Computed values

Task: estimate the HSE06 with spin–orbit coupling result for conduction electrons in IrLi$_{3}$H$_{6}$ (#62).
Answer: maximum power factor divided by relaxation time at room temperature 6.5 ×10¹⁰ W/(m K² s), maximum power factor divided by relaxation time at 600 K 18 ×10¹⁰ W/(m K² s) and maximum power factor divided by relaxation time at 900 K 31 ×10¹⁰ W/(m K² s)

Q: What does HSE06 with spin–orbit coupling give for conduction electrons in monoclinic W$_{2}$YKO$_{8}$?
A: The maximum power factor divided by relaxation time at room temperature is 12 ×10¹⁰ W/(m K² s), the maximum power factor divided by relaxation time at 600 K is 20 ×10¹⁰ W/(m K² s) and the maximum power factor divided by relaxation time at 900 K is 23 ×10¹⁰ W/(m K² s).

Q: What does HSE06 with spin–orbit coupling give for valence-band holes in ZnAg$_{2}$SiTe$_{4}$ (#82)?
A: The maximum power factor per unit relaxation time (PF/τ) for Seebeck magnitudes ≥ 100 μV/K at room temperature is 5.3 ×10¹⁰ W/(m K² s).

Task: estimate the r²SCAN with spin–orbit coupling result for conduction electrons in RuNiTi$_{2}$Sb$_{2}$ (#122) (remark: The undoped crystal's own electrons and holes change the coefficient by 10 μV/K or more up to 10¹⁹ per cm³ at 600 K and up to 10²⁰ at 900 K, and the second set's often at heavier doping and lower temperature too. Those values hang on the gap, and on giving electrons and holes the same relaxation time. HSE06 gives these bands a gap of 0.75 eV).
Answer: maximum power factor divided by relaxation time at room temperature 8.2 ×10¹⁰ W/(m K² s), maximum power factor divided by relaxation time at 600 K 22 ×10¹⁰ W/(m K² s) and maximum power factor divided by relaxation time at 900 K 34 ×10¹⁰ W/(m K² s)

Q: What does r²SCAN with spin–orbit coupling give for conduction electrons in beta-NaFeO2-type MgSiN$_{2}$?
A: The maximum power factor divided by relaxation time at room temperature is 2.5 ×10¹⁰ W/(m K² s), the maximum power factor divided by relaxation time at 600 K is 6.8 ×10¹⁰ W/(m K² s) and the maximum power factor divided by relaxation time at 900 K is 12 ×10¹⁰ W/(m K² s).

Task: estimate the r²SCAN with spin–orbit coupling result for conduction electrons in TeSe$_{2}$ (#5) (remark: The undoped crystal's own electrons and holes change the coefficient by 10 μV/K or more up to 10¹⁹ per cm³ at 900 K, and the second set's often at heavier doping and lower temperature too. Those values hang on the gap, and on giving electrons and holes the same relaxation time. r2SCAN usually makes a gap too narrow. HSE06 gives these bands a gap of 1.05 eV).
Answer: maximum power factor per unit relaxation time (PF/τ) for Seebeck magnitudes ≥ 100 μV/K at room temperature 3.5 ×10¹⁰ W/(m K² s)

Task: estimate the HSE06 with spin–orbit coupling result for conduction electrons in Al$_{3}$AgAs$_{2}$Se$_{2}$ (#115).
Answer: maximum power factor divided by relaxation time at room temperature 6.2 ×10¹⁰ W/(m K² s), maximum power factor divided by relaxation time at 600 K 26 ×10¹⁰ W/(m K² s) and maximum power factor divided by relaxation time at 900 K 55 ×10¹⁰ W/(m K² s)

Task: estimate the r²SCAN with spin–orbit coupling result for conduction electrons in Pt$_{2}$KSe$_{3}$ (#166) (remark: The undoped crystal's own electrons and holes change the coefficient by 10 μV/K or more up to 10¹⁸ per cm³ at 900 K, and the second set's often at heavier doping and lower temperature too. Those values hang on the gap, and on giving electrons and holes the same relaxation time. r2SCAN usually makes a gap too narrow. HSE06 gives these bands a gap of 1.44 eV).
Answer: maximum power factor divided by relaxation time at room temperature 8.3 ×10¹⁰ W/(m K² s), maximum power factor divided by relaxation time at 600 K 22 ×10¹⁰ W/(m K² s) and maximum power factor divided by relaxation time at 900 K 37 ×10¹⁰ W/(m K² s)